Calculated properties

formula	theory	remark	result
I-42d MgGeP2(001) on I4/mmm Sr2TiO4(001), fit 2	r²SCAN+rVV10	-	work of separation 1.22 J/m²; shortest distance across 1.73 Å; interface dipole 4.36 eV
TaN(10-11) (P-62m) on top of orthorhombic CaZrO<sub>3</sub>(100)	r²SCAN+rVV10	this method failed a lab check: work of separation	work of separation 2.21 J/m²